First-principles data

Q: What does r²SCAN+rVV10 give for Sr2LaTe3 (P-3m1, No. 164)?
A: The daylight through a 10 nm film is 91 %, the width of hyperbolic range is 0.38 eV and the mean interband ε2 from 800 to 2500 nm is 4.6.

Q: What does r²SCAN+U give for BaLaMn2O5 (P4/mmm, No. 123)?
A: The daylight through a 10 nm film is 93 %, the width of hyperbolic range is 1.06 eV and the mean interband ε2 from 800 to 2500 nm is 0.10.

Q: What does r2SCAN give for scandium monoselenide (P63/mmc, No. 194)?
A: The daylight through a 10 nm film is 66 %, the width of hyperbolic range is 0.00 eV and the mean interband ε2 from 800 to 2500 nm is 37.

Task: estimate the r²SCAN+rVV10 result for Ca2Sn2As3 (C2/m, No. 12).
Answer: daylight through a 10 nm film 39 %, width of hyperbolic range 0.31 eV and mean interband ε2 from 800 to 2500 nm 4.4

Task: estimate the r2SCAN result for Ca3MgAu3 (Cmcm, No. 63).
Answer: daylight through a 10 nm film 41 %, width of hyperbolic range 0.00 eV and mean interband ε2 from 800 to 2500 nm 39

Task: estimate the r2SCAN result for Sr4CuAg3 (Pmm2, No. 25).
Answer: daylight through a 10 nm film 45 %, width of hyperbolic range 0.00 eV and mean interband ε2 from 800 to 2500 nm 26

Task: estimate the r2SCAN result for RhGaAl (I4mm, No. 107).
Answer: daylight through a 10 nm film 29 %, width of hyperbolic range 0.00 eV and mean interband ε2 from 800 to 2500 nm 3.6

Q: What does r²SCAN+rVV10 give for La8AsSe4S3 (R-3m, No. 166)?
A: The daylight through a 10 nm film is 78 %, the width of hyperbolic range is 0.00 eV and the mean interband ε2 from 800 to 2500 nm is 15.